Relaxed structures from a DFT study of Co(EtCp)2 adsorbed on Si-terminated CoSi2(111) precovered with 6.1 Co per nm²

They can include metastable forms and reference structures, such as a clean host or a free molecule. Learned potentials proposed many of the starting structures, and made any amorphous part.

A slab (C14Co58H18Si96), relaxed in rev-vdW-DF2 with the first 72 atoms held:
186
Lattice="13.1029 0 0 -6.5515 11.3475 0 0 0 30" pbc="T T F"
Si 4.368 0 6
Si 10.919 0 6
Si 1.092 1.891 6
Si 7.643 1.891 6
Si -2.184 3.783 6
Si 4.368 3.783 6
Si 1.092 5.674 6
Si 7.643 5.674 6
Si -2.184 7.565 6
Si 4.368 7.565 6
Si -5.46 9.456 6
Si 1.092 9.456 6
Co 2.184 0 6.772
Co 8.735 0 6.772
Co -1.092 1.891 6.772
Co 5.46 1.891 6.772
Co 2.184 3.783 6.772
Co 8.735 3.783 6.772
Co -1.092 5.674 6.772
Co 5.459 5.674 6.772
Co -4.368 7.565 6.772
Co 2.184 7.565 6.772
Co -1.092 9.456 6.772
Co 5.459 9.456 6.772
Si 0 0 7.544
Si 6.551 0 7.544
Si 3.276 1.891 7.544
Si 9.827 1.891 7.544
Si 0 3.783 7.544
Si 6.551 3.783 7.544
Si -3.276 5.674 7.544
Si 3.276 5.674 7.544
Si 0 7.565 7.544
Si 6.551 7.565 7.544
Si -3.276 9.456 7.544
Si 3.276 9.456 7.544
Si 2.184 0 9.088
Si 8.735 0 9.088
Si -1.092 1.891 9.088
Si 5.46 1.891 9.088
Si 2.184 3.783 9.088
Si 8.735 3.783 9.088
Si -1.092 5.674 9.088
Si 5.459 5.674 9.088
Si -4.368 7.565 9.088
Si 2.184 7.565 9.088
Si -1.092 9.456 9.088
Si 5.459 9.456 9.088
Co 0 0 9.861
Co 6.551 0 9.861
Co 3.276 1.891 9.861
Co 9.827 1.891 9.861
Co 0 3.783 9.861
Co 6.551 3.783 9.861
Co -3.276 5.674 9.861
Co 3.276 5.674 9.861
Co 0 7.565 9.861
Co 6.551 7.565 9.861
Co -3.276 9.456 9.861
Co 3.276 9.456 9.861
Si 4.368 0 10.633
Si 10.919 0 10.633
Si 1.092 1.891 10.633
Si 7.643 1.891 10.633
Si -2.184 3.783 10.633
Si 4.368 3.783 10.633
Si 1.092 5.674 10.633
Si 7.643 5.674 10.633
Si -2.184 7.565 10.633
Si 4.368 7.565 10.633
Si -5.46 9.456 10.633
Si 1.092 9.456 10.633
Si 3.265 1.864 12.179
Si 9.817 1.889 12.177
Si -0.02 3.764 12.181
Si 6.54 3.769 12.167
Si 3.271 5.662 12.177
Si 9.83 5.65 12.181
Si 0.005 7.55 12.165
Si 6.535 7.55 12.183
Si 3.27 9.438 12.177
Si -3.273 9.452 12.18
Si -0.02 11.337 12.181
Si 6.541 11.331 12.168
Co 1.075 1.864 12.948
Co 7.627 1.895 12.947
Co 4.365 3.76 12.935
Co 7.638 5.647 12.939
Co 1.083 5.668 12.942
Co -2.161 7.554 12.93
Co 1.082 9.438 12.944
Co 7.638 9.458 12.939
Co 4.365 11.346 12.935
Co 10.908 3.766 12.986
Co 4.352 7.553 12.97
Co -2.194 11.34 12.986
Si 2.176 3.768 13.722
Si 5.45 5.67 13.742
Si 8.736 7.556 13.696
Si 5.45 9.441 13.739
Si 2.175 11.344 13.723
Si 5.445 1.871 13.775
Si 11.996 1.895 13.777
Si 8.741 3.776 13.781
Si -1.1 5.647 13.764
Si 2.186 7.557 13.768
Si -1.101 9.466 13.77
Si -4.361 11.336 13.78
Si 1.09 1.892 15.181
Si 7.638 1.863 15.179
Si 4.332 3.762 15.165
Si 1.089 5.63 15.176
Si 7.652 5.661 15.196
Si -2.196 7.549 15.153
Si -5.449 9.441 15.194
Si 1.088 9.47 15.179
Si 4.328 11.339 15.164
Si 10.904 3.768 15.307
Si 4.34 7.551 15.278
Si -2.199 11.334 15.309
Co 2.174 3.757 16.027
Co 8.741 7.549 15.98
Co 2.172 11.343 16.028
Co 5.441 1.881 16.125
Co 11.992 1.87 16.127
Co 8.704 3.798 16.143
Co -1.093 5.646 16.104
Co 5.46 5.639 16.064
Co 2.169 7.549 16.12
Co -1.096 9.451 16.113
Co 5.461 9.461 16.059
Co -4.399 11.3 16.143
Si 6.534 7.55 16.622
Si 3.278 1.829 16.87
Si 9.831 1.927 16.876
Si -0.051 3.762 16.858
Si 9.824 5.64 16.854
Si 3.303 5.702 16.86
Si 3.3 9.402 16.854
Si -3.281 9.46 16.861
Si -0.052 11.338 16.86
Si 6.555 3.827 17.229
Si 0.016 7.55 17.201
Si 6.555 11.278 17.231
Co 1.084 1.885 17.4
Co 7.635 1.872 17.398
Co 4.326 3.769 17.39
Co 1.117 5.619 17.403
Co -2.194 7.551 17.366
Co 1.116 9.482 17.407
Co 4.326 11.335 17.387
Co 7.628 9.315 17.547
Co 7.634 5.789 17.553
C 6.728 6.811 19.226
H -2.207 7.365 19.244
C 6.714 8.296 19.217
H 5.825 6.215 19.344
H 5.8 8.874 19.339
C 8.094 6.388 19.586
C -5.036 8.75 19.588
H 8.386 5.39 19.917
C -4.233 7.579 19.889
H -4.778 9.756 19.919
H 3.965 7.5 20.105
H -2.393 9.718 20.125
C -2.782 7.579 20.205
H 2.58 6.631 20.775
H -2.532 6.701 20.825
C -2.235 8.868 20.805
C 3.484 7.193 21.046
H -1.152 8.783 20.972
Co 7.291 7.554 21.113
H 4.655 5.398 21.38
H 3.166 8.105 21.573
H -2.719 9.094 21.768
C 4.412 6.336 21.908
H 5.265 9.2 22.178
C 5.692 7.002 22.327
C 5.955 8.401 22.436
H 7.05 5.245 22.685
C 6.907 6.324 22.7
H 3.874 6.027 22.823
C 7.311 8.585 22.879
H -5.298 9.541 23.033
C 7.895 7.294 23.06
H 8.914 7.086 23.374

A slab (C14Co58H18Si96), relaxed in rev-vdW-DF2 with the first 72 atoms held:
186
Lattice="13.1029 0 0 -6.5515 11.3475 0 0 0 30" pbc="T T F"
Si 4.368 0 6
Si 10.919 0 6
Si 1.092 1.891 6
Si 7.643 1.891 6
Si -2.184 3.783 6
Si 4.368 3.783 6
Si 1.092 5.674 6
Si 7.643 5.674 6
Si -2.184 7.565 6
Si 4.368 7.565 6
Si -5.46 9.456 6
Si 1.092 9.456 6
Co 2.184 0 6.772
Co 8.735 0 6.772
Co -1.092 1.891 6.772
Co 5.46 1.891 6.772
Co 2.184 3.783 6.772
Co 8.735 3.783 6.772
Co -1.092 5.674 6.772
Co 5.459 5.674 6.772
Co -4.368 7.565 6.772
Co 2.184 7.565 6.772
Co -1.092 9.456 6.772
Co 5.459 9.456 6.772
Si 0 0 7.544
Si 6.551 0 7.544
Si 3.276 1.891 7.544
Si 9.827 1.891 7.544
Si 0 3.783 7.544
Si 6.551 3.783 7.544
Si -3.276 5.674 7.544
Si 3.276 5.674 7.544
Si 0 7.565 7.544
Si 6.551 7.565 7.544
Si -3.276 9.456 7.544
Si 3.276 9.456 7.544
Si 2.184 0 9.088
Si 8.735 0 9.088
Si -1.092 1.891 9.088
Si 5.46 1.891 9.088
Si 2.184 3.783 9.088
Si 8.735 3.783 9.088
Si -1.092 5.674 9.088
Si 5.459 5.674 9.088
Si -4.368 7.565 9.088
Si 2.184 7.565 9.088
Si -1.092 9.456 9.088
Si 5.459 9.456 9.088
Co 0 0 9.861
Co 6.551 0 9.861
Co 3.276 1.891 9.861
Co 9.827 1.891 9.861
Co 0 3.783 9.861
Co 6.551 3.783 9.861
Co -3.276 5.674 9.861
Co 3.276 5.674 9.861
Co 0 7.565 9.861
Co 6.551 7.565 9.861
Co -3.276 9.456 9.861
Co 3.276 9.456 9.861
Si 4.368 0 10.633
Si 10.919 0 10.633
Si 1.092 1.891 10.633
Si 7.643 1.891 10.633
Si -2.184 3.783 10.633
Si 4.368 3.783 10.633
Si 1.092 5.674 10.633
Si 7.643 5.674 10.633
Si -2.184 7.565 10.633
Si 4.368 7.565 10.633
Si -5.46 9.456 10.633
Si 1.092 9.456 10.633
Si 3.276 1.872 12.178
Si 9.824 1.887 12.183
Si -0.017 3.769 12.178
Si 6.545 3.769 12.166
Si 3.272 5.665 12.178
Si 9.822 5.653 12.179
Si -0.01 7.548 12.168
Si 6.535 7.548 12.178
Si 3.271 9.43 12.183
Si -3.277 9.451 12.178
Si -0.015 11.335 12.178
Si 6.54 11.332 12.17
Co 1.083 1.869 12.932
Co 7.631 1.891 12.941
Co 4.376 3.773 12.944
Co 1.078 5.67 12.94
Co 7.63 5.652 12.946
Co -2.18 7.553 12.942
Co 1.075 9.433 12.938
Co 7.632 9.454 12.937
Co 4.368 11.334 12.94
Co 10.913 3.776 12.978
Co 4.364 7.548 12.979
Co -2.186 11.338 12.977
Si 2.18 3.776 13.716
Si 8.73 7.556 13.721
Si 2.184 11.337 13.718
Si 5.449 1.873 13.771
Si 11.999 1.89 13.754
Si 8.745 3.776 13.772
Si -1.102 5.656 13.77
Si 5.45 5.676 13.777
Si 2.192 7.553 13.764
Si 5.445 9.438 13.761
Si -1.105 9.459 13.767
Si -4.355 11.339 13.762
Si 1.103 1.899 15.157
Si 7.646 1.86 15.169
Si 4.337 3.767 15.178
Si 1.099 5.644 15.175
Si 7.649 5.682 15.18
Si -2.217 7.551 15.175
Si 7.651 9.423 15.164
Si 1.099 9.456 15.167
Si 4.35 11.335 15.203
Si 10.914 3.776 15.294
Si 4.36 7.545 15.296
Si -2.178 11.334 15.294
Co 2.175 3.765 16.017
Co 8.724 7.554 16.027
Co 2.186 11.33 16.02
Co 5.46 1.879 16.12
Co 12.001 1.857 16.087
Co 8.725 3.772 16.118
Co -1.095 5.662 16.119
Co 5.458 5.655 16.128
Co 2.172 7.542 16.108
Co -1.1 9.437 16.11
Co 5.443 9.456 16.099
Co -4.36 11.333 16.103
Si 9.845 1.901 16.799
Si 3.279 9.426 16.798
Si 3.299 1.837 16.854
Si -0.068 3.754 16.871
Si 9.843 5.626 16.854
Si 3.29 5.699 16.859
Si 6.491 7.561 16.876
Si -3.258 9.485 16.862
Si -0.054 11.331 16.882
Si 6.517 11.338 17.063
Si 6.549 3.768 17.219
Si -0.002 7.536 17.196
Co 7.664 1.843 17.389
Co 1.111 1.899 17.374
Co 4.323 3.772 17.406
Co 1.103 5.607 17.404
Co 7.656 5.699 17.411
Co -2.225 7.555 17.403
Co 7.648 9.431 17.382
Co 1.087 9.467 17.394
Co 4.299 11.343 17.577
H 1.417 9.333 19.31
C 11.223 0.704 19.539
H 12.252 1.057 19.531
H 3.453 7.892 19.647
H 4.897 9.777 19.568
C 4.231 10.638 19.55
C 10.135 1.49 20.084
C 2.894 10.614 20.134
H 10.139 2.574 20.192
H 7.05 10.268 20.193
C 2.025 9.416 20.267
C 9.035 0.623 20.36
H 2.031 7.259 20.486
C 2.749 8.092 20.471
H 8.055 0.929 20.724
H -4.401 10.373 20.813
H 1.262 9.586 21.044
C -5.453 10.283 21.118
H 3.31 8.086 21.418
Co 10.623 0.171 21.517
H 0.861 1.056 21.503
H 7.53 9.31 21.617
C 0.707 0.099 22.03
C 12.41 0.062 22.572
H 5.326 9.221 22.58
C 5.047 10.246 22.811
H 1.395 0.124 22.895
H -1.135 2.237 22.901
C 11.644 1.202 22.981
C 3.794 10.668 23.353
C 10.371 0.751 23.454
H 2.959 10.023 23.615
H 9.558 1.383 23.805

A slab (C14Co58H18Si96), relaxed in rev-vdW-DF2 with the first 72 atoms held:
186
Lattice="13.1029 0 0 -6.5515 11.3475 0 0 0 30" pbc="T T F"
Si 4.368 0 6
Si 10.919 0 6
Si 1.092 1.891 6
Si 7.643 1.891 6
Si -2.184 3.783 6
Si 4.368 3.783 6
Si 1.092 5.674 6
Si 7.643 5.674 6
Si -2.184 7.565 6
Si 4.368 7.565 6
Si -5.46 9.456 6
Si 1.092 9.456 6
Co 2.184 0 6.772
Co 8.735 0 6.772
Co -1.092 1.891 6.772
Co 5.46 1.891 6.772
Co 2.184 3.783 6.772
Co 8.735 3.783 6.772
Co -1.092 5.674 6.772
Co 5.459 5.674 6.772
Co -4.368 7.565 6.772
Co 2.184 7.565 6.772
Co -1.092 9.456 6.772
Co 5.459 9.456 6.772
Si 0 0 7.544
Si 6.551 0 7.544
Si 3.276 1.891 7.544
Si 9.827 1.891 7.544
Si 0 3.783 7.544
Si 6.551 3.783 7.544
Si -3.276 5.674 7.544
Si 3.276 5.674 7.544
Si 0 7.565 7.544
Si 6.551 7.565 7.544
Si -3.276 9.456 7.544
Si 3.276 9.456 7.544
Si 2.184 0 9.088
Si 8.735 0 9.088
Si -1.092 1.891 9.088
Si 5.46 1.891 9.088
Si 2.184 3.783 9.088
Si 8.735 3.783 9.088
Si -1.092 5.674 9.088
Si 5.459 5.674 9.088
Si -4.368 7.565 9.088
Si 2.184 7.565 9.088
Si -1.092 9.456 9.088
Si 5.459 9.456 9.088
Co 0 0 9.861
Co 6.551 0 9.861
Co 3.276 1.891 9.861
Co 9.827 1.891 9.861
Co 0 3.783 9.861
Co 6.551 3.783 9.861
Co -3.276 5.674 9.861
Co 3.276 5.674 9.861
Co 0 7.565 9.861
Co 6.551 7.565 9.861
Co -3.276 9.456 9.861
Co 3.276 9.456 9.861
Si 4.368 0 10.633
Si 10.919 0 10.633
Si 1.092 1.891 10.633
Si 7.643 1.891 10.633
Si -2.184 3.783 10.633
Si 4.368 3.783 10.633
Si 1.092 5.674 10.633
Si 7.643 5.674 10.633
Si -2.184 7.565 10.633
Si 4.368 7.565 10.633
Si -5.46 9.456 10.633
Si 1.092 9.456 10.633
Si 3.268 1.873 12.178
Si 9.829 1.887 12.18
Si -0.017 3.778 12.178
Si 6.536 3.758 12.166
Si 9.821 5.646 12.18
Si 3.27 5.674 12.18
Si 6.53 7.547 12.18
Si -0.009 7.555 12.168
Si -3.281 9.449 12.183
Si 3.279 9.44 12.178
Si -0.013 11.333 12.178
Si 6.546 11.335 12.168
Co 1.073 1.881 12.936
Co 7.633 1.886 12.943
Co 4.366 3.771 12.942
Co 7.621 5.636 12.929
Co 1.078 5.68 12.947
Co -2.18 7.545 12.938
Co 1.092 9.437 12.935
Co 7.623 9.45 12.94
Co 4.379 11.339 12.948
Co 10.918 3.774 12.986
Co 4.359 7.562 12.986
Co -2.187 11.344 12.97
Si 2.176 3.781 13.722
Si 8.727 7.551 13.696
Si -1.1 9.455 13.74
Si -4.366 11.34 13.743
Si 2.185 11.341 13.723
Si 5.451 1.878 13.764
Si 12 1.9 13.779
Si 8.748 3.769 13.768
Si -1.105 5.658 13.779
Si 5.44 5.679 13.765
Si 2.196 7.561 13.778
Si 5.452 9.438 13.781
Si 1.094 1.909 15.166
Si 7.656 1.864 15.178
Si 4.334 3.78 15.176
Si 1.094 5.65 15.179
Si 7.637 5.666 15.153
Si -2.201 7.54 15.193
Si 7.627 9.429 15.197
Si 1.105 9.469 15.165
Si 4.344 11.338 15.18
Si 4.37 0.007 15.279
Si 10.915 3.777 15.309
Si 4.364 7.56 15.308
Co 2.168 3.776 16.027
Co 8.72 7.539 15.98
Co 2.185 11.333 16.028
Co 5.454 1.884 16.115
Co 12.012 1.884 16.129
Co 8.734 3.758 16.111
Co -1.117 5.696 16.14
Co 5.435 5.66 16.106
Co 2.176 7.564 16.128
Co -1.088 9.426 16.059
Co 5.49 9.447 16.143
Co -4.4 11.334 16.064
Si -3.28 9.452 16.623
Si 3.287 1.828 16.853
Si 9.847 1.916 16.867
Si -0.053 3.785 16.87
Si 3.286 5.705 16.865
Si 9.832 5.652 16.854
Si 6.526 7.558 16.855
Si 3.303 9.413 16.872
Si -0.064 11.327 16.856
Si 6.53 3.747 17.186
Si -0.06 7.573 17.226
Si -6.514 11.292 17.239
Co 7.655 1.83 17.406
Co 1.101 1.908 17.39
Co 4.307 3.764 17.404
Co 1.092 5.66 17.398
Co 7.632 5.661 17.365
Co 1.101 9.477 17.391
Co 4.356 11.341 17.399
Co -2.294 7.625 17.545
Co -5.351 9.38 17.557
H 7.499 5.756 19.24
C -2.721 8.932 19.219
C -4.018 9.654 19.233
H -1.768 9.446 19.327
H -4.081 10.732 19.372
C -2.993 7.523 19.566
C 8.048 8.677 19.606
H -2.249 6.796 19.891
C 8.696 7.408 19.884
H 7.038 8.916 19.941
H 9.647 4.748 20.088
C 7.981 6.144 20.198
H -0.285 8.198 20.643
C 8.837 5.026 20.779
H 7.102 6.357 20.83
H 8.23 4.126 20.946
Co -3.618 8.757 21.121
H 1.144 8.953 21.366
H -0.719 10.604 21.369
C 0.12 8.614 21.577
H 9.284 5.328 21.74
H 3.347 0.04 22.092
C -0.729 9.776 22.098
H 0.185 7.798 22.312
C -2.155 9.434 22.422
C -3.256 10.344 22.398
C -2.675 8.153 22.835
C -4.443 9.634 22.776
H -5.448 10.049 22.814
H -2.097 7.236 22.929
H -0.262 10.181 23.015
C -4.079 8.281 23.064
H 8.347 7.486 23.366

A slab (C14Co58H18Si96), relaxed in rev-vdW-DF2 with the first 72 atoms held:
186
Lattice="13.1029 0 0 -6.5515 11.3475 0 0 0 30" pbc="T T F"
Si 4.368 0 6
Si 10.919 0 6
Si 1.092 1.891 6
Si 7.643 1.891 6
Si -2.184 3.783 6
Si 4.368 3.783 6
Si 1.092 5.674 6
Si 7.643 5.674 6
Si -2.184 7.565 6
Si 4.368 7.565 6
Si -5.46 9.456 6
Si 1.092 9.456 6
Co 2.184 0 6.772
Co 8.735 0 6.772
Co -1.092 1.891 6.772
Co 5.46 1.891 6.772
Co 2.184 3.783 6.772
Co 8.735 3.783 6.772
Co -1.092 5.674 6.772
Co 5.459 5.674 6.772
Co -4.368 7.565 6.772
Co 2.184 7.565 6.772
Co -1.092 9.456 6.772
Co 5.459 9.456 6.772
Si 0 0 7.544
Si 6.551 0 7.544
Si 3.276 1.891 7.544
Si 9.827 1.891 7.544
Si 0 3.783 7.544
Si 6.551 3.783 7.544
Si -3.276 5.674 7.544
Si 3.276 5.674 7.544
Si 0 7.565 7.544
Si 6.551 7.565 7.544
Si -3.276 9.456 7.544
Si 3.276 9.456 7.544
Si 2.184 0 9.088
Si 8.735 0 9.088
Si -1.092 1.891 9.088
Si 5.46 1.891 9.088
Si 2.184 3.783 9.088
Si 8.735 3.783 9.088
Si -1.092 5.674 9.088
Si 5.459 5.674 9.088
Si -4.368 7.565 9.088
Si 2.184 7.565 9.088
Si -1.092 9.456 9.088
Si 5.459 9.456 9.088
Co 0 0 9.861
Co 6.551 0 9.861
Co 3.276 1.891 9.861
Co 9.827 1.891 9.861
Co 0 3.783 9.861
Co 6.551 3.783 9.861
Co -3.276 5.674 9.861
Co 3.276 5.674 9.861
Co 0 7.565 9.861
Co 6.551 7.565 9.861
Co -3.276 9.456 9.861
Co 3.276 9.456 9.861
Si 4.368 0 10.633
Si 10.919 0 10.633
Si 1.092 1.891 10.633
Si 7.643 1.891 10.633
Si -2.184 3.783 10.633
Si 4.368 3.783 10.633
Si 1.092 5.674 10.633
Si 7.643 5.674 10.633
Si -2.184 7.565 10.633
Si 4.368 7.565 10.633
Si -5.46 9.456 10.633
Si 1.092 9.456 10.633
Si 3.271 1.869 12.179
Si 9.825 1.888 12.183
Si -0.015 3.768 12.179
Si 6.544 3.767 12.169
Si 3.273 5.669 12.178
Si 9.824 5.655 12.179
Si -0.01 7.547 12.166
Si 6.534 7.557 12.178
Si 3.271 9.435 12.178
Si -3.279 9.451 12.178
Si -0.021 11.331 12.182
Si 6.545 11.335 12.166
Co 1.081 1.87 12.945
Co 7.63 1.888 12.939
Co 4.372 3.772 12.939
Co 1.08 5.671 12.943
Co 7.628 5.658 12.933
Co -2.178 7.554 12.943
Co 1.078 9.428 12.937
Co 7.632 9.459 12.943
Co 4.375 11.336 12.939
Co 10.917 3.776 12.978
Co 4.362 7.557 12.98
Co -2.194 11.336 12.982
Si 2.18 3.774 13.722
Si 8.733 7.56 13.716
Si 2.175 11.341 13.709
Si 5.452 1.871 13.764
Si 12.001 1.897 13.767
Si 8.74 3.773 13.753
Si -1.101 5.659 13.771
Si 5.447 5.68 13.765
Si 2.194 7.554 13.768
Si 5.45 9.438 13.769
Si -1.106 9.459 13.77
Si -4.36 11.341 13.776
Si 1.098 1.9 15.178
Si 7.642 1.869 15.202
Si 4.337 3.773 15.167
Si 1.098 5.637 15.177
Si 7.646 5.69 15.159
Si -2.21 7.56 15.179
Si 7.647 9.424 15.177
Si 1.09 9.455 15.162
Si 4.342 11.333 15.168
Si 10.917 3.779 15.293
Si 4.357 7.559 15.296
Si -2.195 11.333 15.3
Co 2.182 3.766 16.028
Co 8.727 7.553 16.018
Co 2.167 11.336 16.005
Co 5.471 1.88 16.105
Co 12.008 1.875 16.113
Co 8.708 3.763 16.085
Co -1.098 5.667 16.121
Co 5.449 5.668 16.11
Co 2.174 7.543 16.115
Co -1.104 9.438 16.12
Co 5.451 9.453 16.118
Co -4.383 11.338 16.128
Si 9.821 1.903 16.757
Si -0.046 3.771 16.847
Si -0.028 11.342 16.801
Si 3.302 1.837 16.873
Si 9.838 5.608 16.861
Si 3.294 5.698 16.863
Si 6.497 7.56 16.852
Si 3.29 9.401 16.863
Si -3.262 9.482 16.859
Si 6.567 3.746 17.108
Si -0.021 7.548 17.21
Si 6.532 11.34 17.227
Co 1.107 1.913 17.409
Co 4.347 3.77 17.387
Co 1.107 5.631 17.407
Co 7.646 5.696 17.379
Co -2.246 7.545 17.41
Co 7.654 9.416 17.405
Co 1.104 9.463 17.377
Co 4.306 11.339 17.396
Co 7.685 1.836 17.578
H 10.765 3.495 19.009
C 7.324 1.201 19.547
H 6.244 1.109 19.646
C 8.089 2.466 19.566
H 7.665 3.462 19.683
C 8.253 0.16 19.95
C 9.452 2.16 19.975
C 10.551 3.17 20.049
H 1.461 10.447 20.028
C 9.558 0.732 20.104
H -0.824 1.85 20.102
H 10.463 0.181 20.355
H 5.365 3.133 20.535
H 10.175 4.076 20.556
C -1.259 2.674 20.689
H -0.514 3.481 20.717
H 3.772 3.185 21.308
Co 8.251 1.474 21.46
C 4.852 3.156 21.509
H 11.679 2.318 21.718
H 4.872 1.015 21.866
H 5.121 4.098 22.008
C 5.202 1.94 22.369
C 6.651 1.799 22.735
H 7.453 3.904 22.651
C 7.626 2.85 22.859
H 0.306 10.931 23.027
C 7.315 0.57 23.054
C 8.874 2.272 23.238
H 4.622 1.987 23.309
C 8.685 0.855 23.353
H 9.809 2.808 23.384
H 9.451 0.126 23.604
